DFT results

BeGeAs2 in P3m1, trigonal, neutral antisite As on the Ge sublattice (AsGe), 36 atoms per supercell, pure elements as reference by PET-OMat-S (machine-learned potential) -> ΔEf 0.76 eV
NaBiS2 (sodium bismuth sulfide) in R-3m, rhombohedral, neutral antisite S on the Bi sublattice (SBi), 28 atoms per supercell, pure elements as reference by SevenNet-0+D3(BJ) (machine-learned potential) -> ΔEf 2.31 eV
ordered PtS0.25Se1.75, neutral antisite Pt on the Se sublattice (PtSe) (site 1 of 5) in a sheet, 24 atoms per supercell, pure elements as reference by DFT (r2SCAN) (remark: doubtful: it includes the strain energy of another functional's geometry) -> ΔEf 2.11 eV
WB in C2/c, neutral B vacancy, 32-atom cell, W-rich by r2SCAN+rVV10 (remark: doubtful: it includes the strain energy of another functional's geometry) -> ΔEf -0.27 eV
ordered Nb3Al0.5Ga0.5 in Pm-3, cubic, neutral antisite Al on the Ga sublattice (AlGa), 32 atoms per supercell, pure elements as reference by DFT (PBEsol) -> ΔEf 0.13 eV
α-SnO in P4/nmm, tetragonal, neutral Sn self-interstitial (Sn_i), Sn-rich case, periodic cell with 32 atoms by DFT-LDA (remark: doubtful: it includes the strain energy of another functional's geometry) -> ΔEf 3.59 eV
ordered MoS1.5Se0.5 in P3m1, trigonal, neutral antisite S on the Se sublattice (SSe), 24 atoms per supercell, pure elements as reference by PBE+D3(BJ) -> ΔEf -0.56 eV
K4ZnAs2 in R-3m, neutral K vacancy (9-fold site), 28-atom cell, from the pure elements by DFT (PBE) -> ΔEf 1.57 eV